DFT results

We ran DFT-PBEsol on ZrSi2 in Cmcm and found that its average DOS within approximately ±0.2 eV of the Fermi level is 0.223 states/eV per atom.
We ran DFT-PBE on the (11-20) surface of SrGaAl2Si in P-3m1 (4.2 Å film) and found that its average DOS within approximately ±0.2 eV of the Fermi level is 0.796 states/eV per atom.